Computed values

amorphous Si3N4 with 4.3 NH2 and 4.3 NH per nm², reaction Mo(CO)6 → Mo(CO)5* + CO at a full inhibitor layer of pivalic acid (bound by tBuCOOH + NH2* → C5H9O2* + NH3; 3.4 per nm²), 1.16 nm² cell, gas at 10 Pa / transition-state theory on rev-vdW-DF2//r2SCAN+rVV10 (remark: not checked against measurements; from a constrained structure, not a true saddle; its edge-sharing tetrahedra may be unusually reactive; one patch of a glass that a learned potential made; the slab has a lower form; with estimated vibrations) / lg(k/s⁻¹) for the reaction starting from the adsorbed state, 250 °C -46.9
amorphous SiO2 with 4.1 OH per nm², reaction Ru(tmm)(CO)3 → Ru(tmm)(CO)2* + CO (Ru(tmm)(CO)3 = tricarbonyl(trimethylenemethane)ruthenium) at a full inhibitor layer of CF3COOH (bound by CF3COOH + OH* → C2O2F3* + H2O; 3.4 per nm²), 1.45 nm² cell, gas at 10 Pa / transition-state theory on optB88-vdW//r2SCAN+rVV10 (remark: not checked against measurements; an unconfirmed saddle; one patch of a glass that a learned potential made; the slab has a lower form; with estimated vibrations) / lg(k/s⁻¹) for the reaction starting from the adsorbed state, 250 °C -8.2
amorphous Al2O3 with 7.2 OH per nm², reaction butanal → C4H7O* + H* (as an enolate), 1.11 nm² cell, gas at 10 Pa / transition-state theory on ωB97M-V//r2SCAN+rVV10 (remark: r2SCAN+rVV10 missed its lab check on sticking probabilities; includes a surface proton's move; one patch of a glass that a learned potential made; the slab has a lower form; with estimated vibrations) / lg(k/s⁻¹) for the reaction starting from the adsorbed state, 250 °C 1.4
clean Cu(111), reaction Zr(NMe2)4 → Zr(NMe2)3* + NMe2* (Zr(NMe2)4 = tetrakis(dimethylamido)zirconium) at a full inhibitor layer of acetylacetone (enol) (bound by Hacac → C5H7O2* + ½ H2; 2.7 per nm²), surface cell area 1.48 nm², p = 10 Pa / transition-state theory on optB88-vdW//r2SCAN+rVV10 (remark: not checked against measurements; a higher saddle may lie on the way; from a constrained structure, not a true saddle; the inhibitors move aside, over an unknown barrier; with estimated vibrations) / lg(k/s⁻¹) for the reaction starting from the adsorbed state, 250 °C 0.6
clean W(110), reaction [C2H3O2]* + Ta(NMe2)5 → NMe2* + [C2H3O2]Ta(NMe2)4* (Ta(NMe2)5 = pentakis(dimethylamido)tantalum) at a full inhibitor layer of acetic acid (bound by AcOH → C2H3O2* + ½ H2; 7.4 per nm²), surface cell area 1.48 nm², p = 10 Pa / transition-state theory on rev-vdW-DF2//r2SCAN+rVV10 (remark: not checked against measurements; a surface atom is drawn up, over an unknown barrier; from a constrained structure, not a true saddle; with estimated vibrations) / lg(k/s⁻¹) for the reaction starting from the adsorbed state, 250 °C -67.0
clean Ru(0001), reaction RuO4 → RuO3* + O* at a full inhibitor layer of 1,3-dimethylimidazol-2-ylidene (bound by IMe → C5H7N2* + ½ H2; 3.8 per nm²), surface cell area 1.57 nm², p = 10 Pa / transition-state theory on optB88-vdW//r2SCAN+rVV10 (remark: not checked against measurements; from a constrained structure, not a true saddle; its electronic state is in doubt; the adsorbed precursor is ionized, so this holds only at about one per cell; the inhibitors move aside, over an unknown barrier; the top may be a constrained point on the way into the layer; with estimated vibrations) / lg(k/s⁻¹) for the reaction starting from the adsorbed state, 250 °C 10.1
AlN(0001) with 0.75 ML NH2 + 0.25 ML NH3 on the surface Al atoms, reaction N-H* + RuCpEt(CO)2 → N-Ru(C5H5)(CO)2* + C2H6 (RuCpEt(CO)2 = dicarbonyl(cyclopentadienyl)(ethyl)ruthenium), surface cell area 1.00 nm², p = 10 Pa / transition-state theory on ωB97M-V//r2SCAN+rVV10 (remark: r2SCAN+rVV10 missed its lab check on sticking probabilities; a lower path may exist; the polar slab has an unscreened field; with estimated vibrations) / lg(k/s⁻¹) for the reaction starting from the adsorbed state, 250 °C -14.0
hydroxylated (-111) surface of monoclinic ZrO2, with 4.5 bridging OH groups per nm², reaction O-H* + Hf(NMe2)4 → O-Hf(NMe2)3* + HNMe2 (Hf(NMe2)4 = tetrakis(dimethylamido)hafnium) at a full inhibitor layer of bis(dimethylamino)dimethylsilane (bound by SiMe2(NMe2)2 + H* → SiC4H12N* + C2H7N; 2.3 per nm²), surface cell area 1.33 nm², p = 10 Pa / transition-state theory on rev-vdW-DF2//r2SCAN+rVV10 (remark: not checked against measurements; from a constrained structure, not a true saddle; the reference layer relaxed to a lower form; with estimated vibrations) / lg(k/s⁻¹) for the reaction starting from the adsorbed state, 250 °C -46.9
amorphous HfO2 surface with an OH density of 6.7 nm⁻², reaction O-[C4H12NSi]* + HfCp(NMe2)3 → O-Hf(C5H5)(NMe2)2* + [C4H12NSi]NMe2 (HfCp(NMe2)3 = (cyclopentadienyl)tris(dimethylamido)hafnium) at a full inhibitor layer of bis(dimethylamino)dimethylsilane (bound by SiMe2(NMe2)2 + H* → SiC4H12N* + C2H7N; 1.7 per nm²), surface cell area 1.19 nm², p = 10 Pa / transition-state theory on rev-vdW-DF2//r2SCAN+rVV10 (remark: not checked against measurements; a higher saddle may lie on the way; an unconfirmed saddle; one patch of a glass that a learned potential made; other bonds change too; with estimated vibrations) / lg(k/s⁻¹) for the reaction starting from the adsorbed state, 250 °C -11.7
Cu2O(100) model of the Cu native oxide, with 5.6 bridging OH sites per nm², reaction [C4H9S]* + HfCl4 → Cl* + [C4H9S]HfCl3 at a full inhibitor layer of butanethiol (bound by BuSH + OH* → C4H9S* + H2O; 5.6 per nm²), less one molecule per cell,, surface cell area 1.43 nm², p = 10 Pa / transition-state theory on rev-vdW-DF2//r2SCAN+rVV10 (remark: not checked against measurements; from a constrained structure, not a true saddle; the true top may be higher; with estimated vibrations) / lg(k/s⁻¹) for the reaction starting from the adsorbed state, 250 °C -9.2